{"compound": "K2PtTe", "space_group": "Cmcm", "method": "r2SCAN+rVV10", "density [g/cm³]": 5.61, "cohesive energy [eV/atom]": 3.35}
{"compound": "NaLiCaCl4", "space_group": "Cc", "method": "r2SCAN+rVV10", "calculated least direct gap [eV]": 6.15}
{"compound": "RbK5S3", "space_group": "Imm2", "method": "r2SCAN+rVV10", "volume [Å³ per atom]": 34}
{"compound": "Rh2ZnAl", "space_group": "P4/mmm", "method": "r2SCAN", "magnetic moment [μB per atom]": 0.0}
{"compound": "zircon scandium orthovanadate", "method": "r2SCAN+rVV10", "density [g/cm³]": 3.81, "energy above competing phases [meV/atom]": -81, "cohesive energy [eV/atom]": 6.61, "measured": "density = 3600 kg/m³"}
{"compound": "Zr3Ni4Ge2Te2", "space_group": "I-42m", "method": "r2SCAN", "volume [Å³ per atom]": 19}
{"compound": "Lu3Co14Pd11", "space_group": "P4/mmm", "method": "PBEsol", "density [g/cm³]": 11.21, "states at Fermi level [per eV per atom]": 0.92}
{"compound": "VCrGeC", "space_group": "P6_3mc", "method": "PBE", "formation energy [eV per atom]": -0.3}
{"compound": "CsCoI4", "space_group": "P-1", "method": "r2SCAN+U+rVV10", "largest atomic moment [μB]": 2.56, "magnetisation [T]": 0.00, "lead of parallel spins over the best other order [meV per magnetic atom]": -7}
{"compound": "LaEuAl2O6", "space_group": "R32", "method": "PBE", "density [g/cm³]": 6.70, "energy above competing phases [meV/atom]": 13, "cohesive energy [eV/atom]": 6.28, "states at Fermi level [per eV per atom]": 0.53}
{"compound": "Rb2MgBeF6", "space_group": "Fm-3m", "method": "PBE", "magnetic moment [μB per atom]": 0.0}
{"compound": "Li11Ga3", "space_group": "P2/m", "method": "PBE", "density [g/cm³]": 2.05, "energy above competing phases [meV/atom]": 7, "cohesive energy [eV/atom]": 2.02, "states at Fermi level [per eV per atom]": 0.35}